When CsSrHgF6 [Imma, no. 74] is calculated with r²SCAN, the hole mass (along a) is 8.9 m_e and the hole mass (along c) is 8.9 m_e.
We ran r2SCAN+rVV10 on K2DyBiSe4 [P2/m] and found that its hole mass (at 2° from a) is 0.50 m_e, its hole mass (along b) is 2.2 m_e and its hole mass (at 2° from the normal to the ab plane) is 7.8 m_e.